Task: estimate the MACE-MPA-0 (machine-learned potential) result for tetragonal Ni6 Ta1 Tl1 [P4/mmm].
Answer: C44 91.09 GPa, Poisson's ratio (Hill) 0.292, polycrystalline longitudinal elastic wave velocity vl 4.874 km s⁻¹, shear sound speed (polycrystalline) 2.643 km s⁻¹ and Debye temperature from elastic constants 373.2 K

Q: What does PET-OMat-S (machine-learned potential) give for tetragonal Bi1 Co2 Ga1 Nb2 [I4̄2d]?
A: The C44 is 56.16 GPa, the highest zone-center phonon frequency of the computed cell is 268.1 cm^-1, the Poisson's ratio (Hill) is 0.298, the polycrystalline longitudinal elastic wave velocity vl is 5.060 km s⁻¹, the shear sound speed (polycrystalline) is 2.713 km s⁻¹ and the Debye temperature from elastic constants is 348.3 K.

Task: estimate the PET-OMat-S (machine-learned potential) result for Ru3AlNi2 [P3m1].
Answer: C44 101.1 GPa, Poisson's ratio (Hill) 0.286, polycrystalline longitudinal elastic wave velocity vl 6.265 km s⁻¹, shear sound speed (polycrystalline) 3.431 km s⁻¹ and Debye temperature from elastic constants 485.0 K

Q: What does PET-OMat-S (machine-learned potential) give for tetragonal Al1 Ge2 La1 Ti1 [I4̄m2]?
A: The C44 is 45.29 GPa, the Poisson's ratio (Hill) is 0.278, the polycrystalline longitudinal elastic wave velocity vl is 4.913 km s⁻¹, the shear sound speed (polycrystalline) is 2.725 km s⁻¹ and the Debye temperature from elastic constants is 330.6 K.

Task: estimate the PET-OMAD-S (machine-learned potential) result for trigonal ordered HgS₀.₂₅Se₀.₇₅ [P3m1].
Answer: C44 11.63 GPa, Poisson's ratio (Hill) 0.382, polycrystalline longitudinal elastic wave velocity vl 2.938 km s⁻¹, shear sound speed (polycrystalline) 1.286 km s⁻¹ and Debye temperature from elastic constants 142.5 K

Q: What does PET-OMat-S (machine-learned potential) give for rhombohedral Bi1 Cs1 S2 [R3m]?
A: The C44 is 16.60 GPa, the Poisson's ratio (Hill) is 0.282, the polycrystalline longitudinal elastic wave velocity vl is 3.326 km s⁻¹, the shear sound speed (polycrystalline) is 1.833 km s⁻¹ and the Debye temperature from elastic constants is 193.0 K.

Task: estimate the MACE-MPA-0 (machine-learned potential) result for tetragonal B4 Ga3 P7 [I4̄m2].
Answer: C44 74.29 GPa, Poisson's ratio (Hill) 0.274, empirically estimated Vickers hardness 8.253 GPa, polycrystalline longitudinal elastic wave velocity vl 6.858 km s⁻¹, shear sound speed (polycrystalline) 3.825 km s⁻¹ and Debye temperature from elastic constants 515.3 K

Q: What does PET-MAD-S 1.6 (machine-learned potential) give for Hf2Pt2GeSn [R3m]?
A: The C44 is 48.58 GPa, the Poisson's ratio (Hill) is 0.330, the polycrystalline longitudinal elastic wave velocity vl is 4.075 km s⁻¹, the shear sound speed (polycrystalline) is 2.051 km s⁻¹ and the Debye temperature from elastic constants is 251.4 K.

Q: What does PET-OMat-S (machine-learned potential) give for InBiSnS [R3m]?
A: The C44 is 11.89 GPa, the Poisson's ratio (Hill) is 0.344, the polycrystalline longitudinal elastic wave velocity vl is 2.460 km s⁻¹, the shear sound speed (polycrystalline) is 1.201 km s⁻¹ and the Debye temperature from elastic constants is 124.5 K.

Task: estimate the GGA-PBEsol result for NiAlSn [F-43m].
Answer: C44 54.27 GPa, directionally averaged bare plasma frequency 7.134 eV, orientation-averaged ρλ product 9.768 10⁻¹⁶ Ω m², Poisson's ratio (Hill) 0.298, polycrystalline longitudinal elastic wave velocity vl 5.317 km s⁻¹ and shear sound speed (polycrystalline) 2.854 km s⁻¹

Task: estimate the PET-OMAD-S (machine-learned potential) result for trigonal As3 Hf1 Y2 [P3̄m1].
Answer: C44 83.50 GPa, Poisson's ratio (Hill) 0.252, polycrystalline longitudinal elastic wave velocity vl 4.846 km s⁻¹, shear sound speed (polycrystalline) 2.792 km s⁻¹ and Debye temperature from elastic constants 329.8 K

Task: estimate the PET-OMAD-S (machine-learned potential) result for calcite-type ScBO₃.
Answer: C44 72.55 GPa, highest zone-center phonon frequency of the computed cell 1205 cm^-1, Poisson's ratio (Hill) 0.299, polycrystalline longitudinal elastic wave velocity vl 8.822 km s⁻¹, shear sound speed (polycrystalline) 4.723 km s⁻¹ and Debye temperature from elastic constants 730.4 K